Calculated properties

Zr₂BTe (space group #194) by PET-MAD-S 1.6 (machine-learned potential) => volume 19.3 Å³ per atom
Sn₂GeS₃Se₃ (space group #156) by PET-OMat-S+D3(BJ) (machine-learned potential) => bulk modulus 38 GPa
Ca3Cd2 (space group P-3m1) by PBEsol => bulk modulus 28 GPa
Ti₃Pb₂O₈ (space group #12), biaxially strained by +1.5% in the (010) plane, cell otherwise fixed by PBEsol => lowest optical phonon at the zone centre (negative if imaginary) 63.46 cm⁻¹, mean electronic relative permittivity 6.199, long-wavelength refractive index (mean over directions) 2.490
Ta2PtCu3 (space group R-3m) by EAM (force field) => lowest optical phonon at the zone centre (negative if imaginary) 23.80 cm⁻¹
PbHf₂SiO₈ (space group #35) by MACE-MPA-0 (machine-learned potential) => volume 11.9 Å³ per atom
SnCuAg (space group #38) by r2SCAN => energy of formation 0.23 eV per atom
Al₆CuTi (space group #225) by HSE03 (remark: without LO-TO splitting) => top optical phonon 387 cm⁻¹
YBaSe₂F (space group #123) by r²SCAN+D3(BJ) => static permittivity 26.0
Mn₄S₃Te (space group #8) by HSE06 (remark: not the ground state) => largest spin moment on one atom 4.604 μB
SnCu₂Zr (space group #225) by vdW-DF-C09 => energy of formation -0.18 eV per atom
B₄AlSb₃As₂ (space group #44), +0.75% uniaxial deformation along [001] by r2SCAN => calculated band gap 0.00 eV
chalcopyrite-type LiPN₂ by GLLB-SC => hole mass (harmonic mean over directions) 1.340 m_e
TlLiC (space group #216) by PBEsol => shear modulus (Hill average) 56.70 GPa, Young's modulus (Hill average) 138.2 GPa, elastic constant C11 186.3 GPa, elastic constant C12 29.64 GPa, elastic constant C44 45.56 GPa, Poisson's ratio (Hill average) 0.219
W₂NbSi₆ (space group #21) by PBEsol+DMFT => largest lasting moment of a d shell in the paramagnet 0.103 μB, largest instantaneous moment of a d shell 1.698 μB, mass enhancement of the quasiparticles 1.022
Si2CGe (space group Fmm2), -1.6% uniaxial strain along [001] by MACE-MPA-0 (machine-learned potential) => volume 16.1 Å³ per atom
WGe2 (space group I4/mmm) by r2SCAN => density of states within about 0.4 eV of the Fermi level 0.223 states/eV per atom, highest zone-centre vibration of the computed cell 272.4 cm⁻¹
Pb₂SnSe₃ (space group #164) by PBEsol => energy of formation -0.51 eV per atom
Sr₃BaO₄ (space group #194) by PET-OMAD-S (machine-learned potential) => mean lattice thermal conductivity at 300 K 3.078 W/(m K), lattice thermal conductivity across the c axis at 300 K 2.630 W/(m K), lattice thermal conductivity along the c axis at 300 K 3.975 W/(m K), mean lattice thermal conductivity at 300 K with a single isotope of each element 3.083 W/(m K)
Mo₂Ti₃ (space group #139) by PET-OMAD-S (machine-learned potential) => lowest optical phonon at the zone centre (negative if imaginary) 51.83 cm⁻¹
GaPV₂O₈ (space group #12) by HSE06 => net moment 0.17 μB per atom
ZnAu₅Sr (space group #119) by PET-OMat-S (machine-learned potential) => bulk modulus 92 GPa
PtPdCa₂Ge₆ (space group #38) by PET-OMat-S (machine-learned potential) => energy of formation -0.54 eV per atom
AlPtZr (space group #189) by SevenNet-0 (machine-learned potential) => volume 18.1 Å³ per atom